{"compound": "Sr2ZnReO6", "space_group": "Fm-3m", "method": "DFT (PBE)", "density [g/cc]": 6.718, "mean nearest-neighbour (NN) spacing [Å]": 2.129, "lattice constant a [Å]": 8.026, "avg. NN distance at the Sr site (12 neighbors) [Å]": 2.838}